Computed values

## Sn2Li6SiF18 (P3, #143)
PBEsol+D3 results
remark: doubtful: it includes the strain energy of another functional's geometry
formation energy referenced to the P321 phases of Li2SnF6 and Li2SiF6: 5.851 meV atom⁻¹